OFR2 predicts that palladium indium mercury selenide (Pd$_{10}$InHgSe$_{2}$) in I4/mmm (biaxially strained by +2% in the (001) plane, cell otherwise fixed) has a density of states within about 0.4 eV of the Fermi level of 0.404 states/eV per atom.

rSCAN predicts that InBiSe2 in R3m (+1.5% uniaxial strain along [1-100], other dimensions held) has a hole mass (harmonic mean over directions) of 0.264 m_e.